{"compound": "NdHO", "space_group": "P4/nmm", "method": "r2SCAN", "one-dimensional r.m.s. amplitude of vibration of neodymium atoms at 0 K [angstrom]": 0.032, "one-dimensional r.m.s. amplitude of vibration of oxygen atoms at 0 K [angstrom]": 0.056, "one-dimensional r.m.s. amplitude of vibration of hydrogen atoms at 0 K [angstrom]": 0.138}
{"compound": "ZnPdTeO₆", "space_group": "P-31c", "method": "r2SCAN", "one-dimensional r.m.s. amplitude of vibration of zinc atoms at 0 K [angstrom]": 0.044, "one-dimensional r.m.s. amplitude of vibration of palladium atoms at 0 K [angstrom]": 0.029, "one-dimensional r.m.s. amplitude of vibration of tellurium atoms at 0 K [angstrom]": 0.028, "one-dimensional r.m.s. amplitude of vibration of oxygen atoms at 0 K [angstrom]": 0.052}
{"compound": "LaPtAlO₆", "space_group": "P312", "method": "r2SCAN", "one-dimensional r.m.s. amplitude of vibration of lanthanum atoms at 0 K [angstrom]": 0.038, "one-dimensional r.m.s. amplitude of vibration of platinum atoms at 0 K [angstrom]": 0.027, "one-dimensional r.m.s. amplitude of vibration of aluminum atoms at 0 K [angstrom]": 0.046, "one-dimensional r.m.s. amplitude of vibration of oxygen atoms at 0 K [angstrom]": 0.057}
{"compound": "EuGaSn", "space_group": "P6₃/mmc", "method": "r2SCAN", "one-dimensional r.m.s. amplitude of vibration of europium atoms at 0 K [angstrom]": 0.039, "one-dimensional r.m.s. amplitude of vibration of gallium atoms at 0 K [angstrom]": 0.047, "one-dimensional r.m.s. amplitude of vibration of tin atoms at 0 K [angstrom]": 0.040}
{"compound": "ordered In₀.₇₅Al₀.₂₅As", "space_group": "P-43m", "method": "r2SCAN+rVV10", "one-dimensional r.m.s. amplitude of vibration of indium atoms at 0 K [angstrom]": 0.041, "one-dimensional r.m.s. amplitude of vibration of aluminum atoms at 0 K [angstrom]": 0.053, "one-dimensional r.m.s. amplitude of vibration of arsenic atoms at 0 K [angstrom]": 0.042}
{"compound": "MgVSi₂O₆", "space_group": "C2/c", "method": "r2SCAN+U", "one-dimensional r.m.s. amplitude of vibration of magnesium atoms at 0 K [angstrom]": 0.052, "one-dimensional r.m.s. amplitude of vibration of vanadium atoms at 0 K [angstrom]": 0.039, "one-dimensional r.m.s. amplitude of vibration of silicon atoms at 0 K [angstrom]": 0.040, "one-dimensional r.m.s. amplitude of vibration of oxygen atoms at 0 K [angstrom]": 0.055}
{"compound": "CuNb₃O₈", "space_group": "P2₁/c", "method": "r2SCAN", "one-dimensional r.m.s. amplitude of vibration of copper atoms at 0 K [angstrom]": 0.052, "one-dimensional r.m.s. amplitude of vibration of niobium atoms at 0 K [angstrom]": 0.034, "one-dimensional r.m.s. amplitude of vibration of oxygen atoms at 0 K [angstrom]": 0.056}
{"compound": "CsAu₃Se₂", "space_group": "P-3m1", "method": "r2SCAN+rVV10", "one-dimensional r.m.s. amplitude of vibration of cesium atoms at 0 K [angstrom]": 0.053, "one-dimensional r.m.s. amplitude of vibration of gold atoms at 0 K [angstrom]": 0.046, "one-dimensional r.m.s. amplitude of vibration of selenium atoms at 0 K [angstrom]": 0.048}
{"compound": "CO₂", "space_group": "P4₂/mnm", "method": "r2SCAN+rVV10", "one-dimensional r.m.s. amplitude of vibration of carbon atoms at 0 K [angstrom]": 0.078, "one-dimensional r.m.s. amplitude of vibration of oxygen atoms at 0 K [angstrom]": 0.091}
{"compound": "Fe3(PO4)2(OH)2", "space_group": "P21/c", "method": "r2SCAN+U", "one-dimensional r.m.s. amplitude of vibration of iron atoms at 0 K [angstrom]": 0.041, "one-dimensional r.m.s. amplitude of vibration of hydrogen atoms at 0 K [angstrom]": 0.130, "one-dimensional r.m.s. amplitude of vibration of phosphorus atoms at 0 K [angstrom]": 0.039, "one-dimensional r.m.s. amplitude of vibration of oxygen atoms at 0 K [angstrom]": 0.059}
{"compound": "ZrVO₄", "space_group": "P2/c", "method": "r2SCAN+U", "one-dimensional r.m.s. amplitude of vibration of zirconium atoms at 0 K [angstrom]": 0.032, "one-dimensional r.m.s. amplitude of vibration of vanadium atoms at 0 K [angstrom]": 0.036, "one-dimensional r.m.s. amplitude of vibration of oxygen atoms at 0 K [angstrom]": 0.052}
{"compound": "Sr2CuTeO6", "space_group": "I4/m", "method": "r2SCAN", "one-dimensional r.m.s. amplitude of vibration of strontium atoms at 0 K [angstrom]": 0.041, "one-dimensional r.m.s. amplitude of vibration of copper atoms at 0 K [angstrom]": 0.040, "one-dimensional r.m.s. amplitude of vibration of tellurium atoms at 0 K [angstrom]": 0.028, "one-dimensional r.m.s. amplitude of vibration of oxygen atoms at 0 K [angstrom]": 0.060}
{"compound": "LaAs2P3", "space_group": "P21/m", "method": "r2SCAN", "one-dimensional r.m.s. amplitude of vibration of lanthanum atoms at 0 K [angstrom]": 0.040, "one-dimensional r.m.s. amplitude of vibration of arsenic atoms at 0 K [angstrom]": 0.047, "one-dimensional r.m.s. amplitude of vibration of phosphorus atoms at 0 K [angstrom]": 0.051}
{"compound": "CaFe₄Al₈", "space_group": "I4/mmm", "method": "r2SCAN", "one-dimensional r.m.s. amplitude of vibration of calcium atoms at 0 K [angstrom]": 0.047, "one-dimensional r.m.s. amplitude of vibration of iron atoms at 0 K [angstrom]": 0.040, "one-dimensional r.m.s. amplitude of vibration of aluminum atoms at 0 K [angstrom]": 0.051}
{"compound": "Ba₃CoRu₂O₉", "space_group": "P-3m1", "method": "r2SCAN+U", "one-dimensional r.m.s. amplitude of vibration of barium atoms at 0 K [angstrom]": 0.034, "one-dimensional r.m.s. amplitude of vibration of cobalt atoms at 0 K [angstrom]": 0.040, "one-dimensional r.m.s. amplitude of vibration of ruthenium atoms at 0 K [angstrom]": 0.029, "one-dimensional r.m.s. amplitude of vibration of oxygen atoms at 0 K [angstrom]": 0.057}
{"compound": "BaAgScSe₃", "space_group": "Cmcm", "method": "r2SCAN+rVV10", "one-dimensional r.m.s. amplitude of vibration of silver atoms at 0 K [angstrom]": 0.046, "one-dimensional r.m.s. amplitude of vibration of barium atoms at 0 K [angstrom]": 0.041, "one-dimensional r.m.s. amplitude of vibration of scandium atoms at 0 K [angstrom]": 0.052, "one-dimensional r.m.s. amplitude of vibration of selenium atoms at 0 K [angstrom]": 0.044}
{"compound": "CrAu₄", "space_group": "I4/m", "method": "r2SCAN", "one-dimensional r.m.s. amplitude of vibration of chromium atoms at 0 K [angstrom]": 0.046, "one-dimensional r.m.s. amplitude of vibration of gold atoms at 0 K [angstrom]": 0.034}
{"compound": "UO3", "space_group": "P212121", "method": "r2SCAN", "one-dimensional r.m.s. amplitude of vibration of uranium atoms at 0 K [angstrom]": 0.027, "one-dimensional r.m.s. amplitude of vibration of oxygen atoms at 0 K [angstrom]": 0.061}
{"compound": "β-NaFeO2-type LiGaS₂", "method": "r2SCAN", "one-dimensional r.m.s. amplitude of vibration of lithium atoms at 0 K [angstrom]": 0.091, "one-dimensional r.m.s. amplitude of vibration of gallium atoms at 0 K [angstrom]": 0.044, "one-dimensional r.m.s. amplitude of vibration of sulfur atoms at 0 K [angstrom]": 0.054}
{"compound": "CaSiO₃-walstromite", "method": "r2SCAN", "one-dimensional r.m.s. amplitude of vibration of calcium atoms at 0 K [angstrom]": 0.049, "one-dimensional r.m.s. amplitude of vibration of silicon atoms at 0 K [angstrom]": 0.042, "one-dimensional r.m.s. amplitude of vibration of oxygen atoms at 0 K [angstrom]": 0.057}
{"compound": "AgAl3As2Se2", "space_group": "P-4m2", "method": "r2SCAN", "one-dimensional r.m.s. amplitude of vibration of silver atoms at 0 K [angstrom]": 0.056, "one-dimensional r.m.s. amplitude of vibration of aluminum atoms at 0 K [angstrom]": 0.052, "one-dimensional r.m.s. amplitude of vibration of arsenic atoms at 0 K [angstrom]": 0.041, "one-dimensional r.m.s. amplitude of vibration of selenium atoms at 0 K [angstrom]": 0.045}
{"compound": "Ba₃HfZr₂O₉", "space_group": "P-3m1", "method": "r2SCAN", "one-dimensional r.m.s. amplitude of vibration of barium atoms at 0 K [angstrom]": 0.037, "one-dimensional r.m.s. amplitude of vibration of hafnium atoms at 0 K [angstrom]": 0.026, "one-dimensional r.m.s. amplitude of vibration of zirconium atoms at 0 K [angstrom]": 0.031, "one-dimensional r.m.s. amplitude of vibration of oxygen atoms at 0 K [angstrom]": 0.063}
{"compound": "LiZrNiGa", "space_group": "F-43m", "method": "r2SCAN", "one-dimensional r.m.s. amplitude of vibration of lithium atoms at 0 K [angstrom]": 0.079, "one-dimensional r.m.s. amplitude of vibration of zirconium atoms at 0 K [angstrom]": 0.035, "one-dimensional r.m.s. amplitude of vibration of nickel atoms at 0 K [angstrom]": 0.041, "one-dimensional r.m.s. amplitude of vibration of gallium atoms at 0 K [angstrom]": 0.040}
{"compound": "YInTeO₆", "space_group": "P-31c", "method": "r2SCAN", "one-dimensional r.m.s. amplitude of vibration of yttrium atoms at 0 K [angstrom]": 0.036, "one-dimensional r.m.s. amplitude of vibration of indium atoms at 0 K [angstrom]": 0.034, "one-dimensional r.m.s. amplitude of vibration of tellurium atoms at 0 K [angstrom]": 0.028, "one-dimensional r.m.s. amplitude of vibration of oxygen atoms at 0 K [angstrom]": 0.055}